Relaxed structures from a DFT study of SiHCl2 adsorbed on Ru/Si-terminated CsCl-type RuSi(110) precovered with 12.3 O per nm²

They can include metastable forms and reference structures, such as a clean host or a free molecule. Learned potentials proposed many of the starting structures, and made any amorphous part.

A slab (Cl2HO12Ru32Si33), relaxed in rev-vdW-DF2 with the first 32 atoms held:
80
Lattice="10.1525 0 0 -3.3842 9.5719 0 0 0 22.5" pbc="T T F"
Ru 0.846 1.196 6
Si 3.384 1.196 6
Ru 5.922 1.196 6
Si 8.46 1.196 6
Si 0 3.59 6
Ru 2.538 3.59 6
Si 5.076 3.59 6
Ru 7.614 3.59 6
Ru -0.846 5.982 6
Si 1.692 5.982 6
Ru 4.23 5.982 6
Si 6.768 5.982 6
Si -1.692 8.375 6
Ru 0.846 8.375 6
Si 3.384 8.375 6
Ru 5.922 8.375 6
Si 0 0 8.072
Ru 2.538 0 8.072
Si 5.076 0 8.072
Ru 7.614 0 8.072
Ru -0.846 2.393 8.072
Si 1.692 2.393 8.072
Ru 4.23 2.393 8.072
Si 6.768 2.393 8.072
Si -1.692 4.786 8.072
Ru 0.846 4.786 8.072
Si 3.384 4.786 8.072
Ru 5.922 4.786 8.072
Ru -2.538 7.179 8.072
Si 0 7.179 8.072
Ru 2.538 7.179 8.072
Si 5.076 7.179 8.072
Ru 0.857 1.19 10.044
Ru 2.526 3.586 10.044
Ru 4.217 6.008 10.047
Ru 0.818 8.361 10.03
Si 3.322 1.195 10.115
Ru 5.948 1.176 10.112
Si 8.514 1.168 10.054
Si 0.042 3.566 10.091
Ru 7.631 3.593 10.109
Si 5.019 3.662 10.056
Ru -0.906 6.004 10.088
Si 3.396 8.346 10.085
Ru 5.957 8.356 10.059
Si 6.742 6.048 10.24
Si 1.725 5.969 10.264
Si -1.745 8.382 10.272
Ru 4.286 2.367 12.04
Ru 4.334 9.561 12.05
Ru -0.826 2.341 12.064
Ru 0.578 4.721 12.119
Ru 5.864 4.787 12.085
Si 0.096 7.171 12.057
Ru 2.51 7.466 12.151
Ru -0.675 9.5 12.194
Si 8.25 4.562 12.327
Si 5.201 0.109 12.423
Si 6.749 2.271 12.491
Ru -2.251 6.902 12.455
O 9.38 0.574 13.027
O 4.214 4.09 13.042
O 4.276 7.88 13.134
O 0.7 3.005 13.238
O 2.995 1.589 13.388
O 2.088 5.702 13.371
O 7.426 3.477 13.508
O 5.988 1.158 13.588
Si 5.392 6.745 13.595
Si -2.773 9.385 13.625
Si 3.269 4.866 14.137
O 6.605 7.914 14.137
Si 1.795 2.317 14.232
O 4.408 5.931 14.745
O 1.012 0.973 14.823
Si -1.621 6.291 14.789
O 2.55 3.603 14.983
Cl -0.385 4.769 15.497
H 7.288 5.988 15.55
Cl -0.733 7.963 15.682

A slab (Cl2HO12Ru32Si33), relaxed in rev-vdW-DF2 with the first 32 atoms held:
80
Lattice="10.1525 0 0 -3.3842 9.5719 0 0 0 22.5" pbc="T T F"
Ru 0.846 1.196 6
Si 3.384 1.196 6
Ru 5.922 1.196 6
Si 8.46 1.196 6
Si 0 3.59 6
Ru 2.538 3.59 6
Si 5.076 3.59 6
Ru 7.614 3.59 6
Ru -0.846 5.982 6
Si 1.692 5.982 6
Ru 4.23 5.982 6
Si 6.768 5.982 6
Si -1.692 8.375 6
Ru 0.846 8.375 6
Si 3.384 8.375 6
Ru 5.922 8.375 6
Si 0 0 8.072
Ru 2.538 0 8.072
Si 5.076 0 8.072
Ru 7.614 0 8.072
Ru -0.846 2.393 8.072
Si 1.692 2.393 8.072
Ru 4.23 2.393 8.072
Si 6.768 2.393 8.072
Si -1.692 4.786 8.072
Ru 0.846 4.786 8.072
Si 3.384 4.786 8.072
Ru 5.922 4.786 8.072
Ru -2.538 7.179 8.072
Si 0 7.179 8.072
Ru 2.538 7.179 8.072
Si 5.076 7.179 8.072
Ru 0.854 1.21 10.042
Ru 2.531 3.597 10.04
Si 5.037 3.599 10.035
Ru 4.225 5.992 10.029
Si 3.318 1.185 10.117
Ru 5.929 1.193 10.117
Si 8.523 1.185 10.061
Si 0.057 3.586 10.114
Ru 7.691 3.624 10.065
Ru -0.857 6.04 10.114
Si 3.418 8.322 10.076
Ru 0.856 8.356 10.074
Ru 5.943 8.361 10.059
Si 1.747 5.958 10.18
Si 6.746 6.043 10.253
Si -1.788 8.381 10.354
Ru 5.823 4.646 11.948
Ru 7.655 0.02 12.027
Ru -0.847 2.419 12.069
Ru 4.184 2.367 12.062
Si -0.14 7.287 12.14
Ru 2.699 0.011 12.175
Ru 0.679 4.927 12.191
Ru 2.414 7.324 12.179
Si 5.116 0.041 12.362
Si 8.158 4.604 12.355
Si 6.619 2.255 12.486
Ru 7.62 6.949 12.517
O 9.298 0.663 13.019
O 4.161 4.144 13.043
O 4.197 7.849 13.03
O 0.736 3.127 13.146
O 5.924 1.063 13.549
O 2.936 1.613 13.472
O 7.332 3.446 13.49
O 2.088 5.788 13.508
Si 5.459 7.078 13.855
Si -3.061 9.387 13.908
Si 1.739 2.41 14.241
Si 3.325 4.919 14.196
O 4.464 5.995 14.762
Si -1.919 6.464 14.828
O 6.05 8.385 14.787
O 0.874 1.138 14.854
O 2.511 3.686 15.009
Cl -0.588 4.894 15.286
Cl -0.912 8.077 15.738
H 7.14 6.133 15.783

A slab (Cl2HO12Ru32Si33), relaxed in rev-vdW-DF2 with the first 32 atoms held:
80
Lattice="10.1525 0 0 -3.3842 9.5719 0 0 0 22.5" pbc="T T F"
Ru 0.846 1.196 6
Si 3.384 1.196 6
Ru 5.922 1.196 6
Si 8.46 1.196 6
Si 0 3.59 6
Ru 2.538 3.59 6
Si 5.076 3.59 6
Ru 7.614 3.59 6
Ru -0.846 5.982 6
Si 1.692 5.982 6
Ru 4.23 5.982 6
Si 6.768 5.982 6
Si -1.692 8.375 6
Ru 0.846 8.375 6
Si 3.384 8.375 6
Ru 5.922 8.375 6
Si 0 0 8.072
Ru 2.538 0 8.072
Si 5.076 0 8.072
Ru 7.614 0 8.072
Ru -0.846 2.393 8.072
Si 1.692 2.393 8.072
Ru 4.23 2.393 8.072
Si 6.768 2.393 8.072
Si -1.692 4.786 8.072
Ru 0.846 4.786 8.072
Si 3.384 4.786 8.072
Ru 5.922 4.786 8.072
Ru -2.538 7.179 8.072
Si 0 7.179 8.072
Ru 2.538 7.179 8.072
Si 5.076 7.179 8.072
Ru 2.539 3.601 10.043
Ru 7.619 3.608 10.028
Ru 4.24 5.978 10.039
Ru 0.817 1.198 10.052
Si 3.292 1.223 10.076
Ru 5.943 1.168 10.118
Si 8.485 1.197 10.083
Si 5.055 3.646 10.09
Ru -0.891 6.015 10.085
Si 1.749 5.96 10.103
Si 3.427 8.338 10.052
Ru 5.953 8.349 10.055
Ru 0.828 8.354 10.095
Si -1.761 8.381 10.236
Si 0.032 3.573 10.268
Si 6.75 6.028 10.268
Ru 4.269 2.333 12.035
Ru 2.52 0.028 12.121
Ru 9.041 2.313 12.139
Si -1.645 4.683 12.055
Ru 0.854 5.095 12.122
Ru 2.585 7.202 12.067
Ru 4.285 9.491 12.053
Ru 6.019 4.661 12.158
Si 0.114 7.444 12.345
Si 6.707 2.282 12.442
Ru -2.216 6.963 12.447
Si 5.226 0.06 12.499
O 4.297 7.716 13.01
O 0.564 3.24 13.146
O 9.216 0.535 13.155
O 2.772 1.718 13.195
O 4.373 3.974 13.184
O 2.306 5.708 13.471
O 0.929 8.572 13.492
O 5.964 1.189 13.597
Si 5.476 6.678 13.6
Si -2.866 9.452 13.631
Si 1.633 2.47 14.115
O 6.593 7.913 14.134
Si 3.427 4.794 14.233
O 0.902 1.122 14.753
O 4.554 5.883 14.81
Si -1.7 6.347 14.798
O 2.527 3.598 14.975
H 7.204 5.839 15.435
Cl -0.348 4.92 15.491
Cl -1.11 8.027 15.894

A slab (O12Ru32Si32), relaxed in rev-vdW-DF2 with the first 32 atoms held:
76
Lattice="10.1525 0 0 -3.3842 9.5719 0 0 0 22.5" pbc="T T F"
Ru 0.846 1.196 6
Si 3.384 1.196 6
Ru 5.922 1.196 6
Si 8.46 1.196 6
Si 0 3.59 6
Ru 2.538 3.59 6
Si 5.076 3.59 6
Ru 7.614 3.59 6
Ru -0.846 5.982 6
Si 1.692 5.982 6
Ru 4.23 5.982 6
Si 6.768 5.982 6
Si -1.692 8.375 6
Ru 0.846 8.375 6
Si 3.384 8.375 6
Ru 5.922 8.375 6
Si 0 0 8.072
Ru 2.538 0 8.072
Si 5.076 0 8.072
Ru 7.614 0 8.072
Ru -0.846 2.393 8.072
Si 1.692 2.393 8.072
Ru 4.23 2.393 8.072
Si 6.768 2.393 8.072
Si -1.692 4.786 8.072
Ru 0.846 4.786 8.072
Si 3.384 4.786 8.072
Ru 5.922 4.786 8.072
Ru -2.538 7.179 8.072
Si 0 7.179 8.072
Ru 2.538 7.179 8.072
Si 5.076 7.179 8.072
Ru 0.85 1.196 10.047
Ru -0.848 5.985 10.03
Ru 4.216 6 10.044
Ru 0.828 8.371 10.037
Ru 5.932 8.372 10.031
Si 3.32 1.197 10.098
Ru 5.959 1.169 10.12
Si 8.51 1.169 10.066
Ru 2.515 3.59 10.053
Ru 7.634 3.585 10.12
Si 5.015 3.657 10.052
Si 3.399 8.338 10.093
Si 0.038 3.583 10.152
Si 6.748 6.051 10.214
Si -1.742 8.379 10.231
Si 1.697 5.952 10.306
Ru 4.279 2.383 12.012
Ru 9.294 2.338 12.115
Ru 5.859 4.796 12.078
Si 0.043 7.166 12.069
Ru 4.342 9.539 12.063
Ru 0.485 4.749 12.22
Ru -2.381 7.034 12.183
Ru 2.503 7.461 12.172
Ru -0.688 9.498 12.17
Si 5.216 0.14 12.364
Si 8.229 4.66 12.397
Si 6.79 2.324 12.492
O 9.4 0.525 13.041
O 4.186 4.109 13.007
O 2.843 1.681 13.225
O 4.29 7.859 13.157
O 2.058 5.714 13.443
O 0.503 3.066 13.466
O 7.423 3.545 13.543
O 5.955 1.225 13.55
Si 5.421 6.729 13.613
Si -2.76 9.302 13.616
Si 3.264 4.854 14.144
Si 1.733 2.314 14.242
O 6.687 7.807 14.163
O 1.076 0.884 14.818
O 4.428 5.897 14.751
O 2.552 3.575 14.984
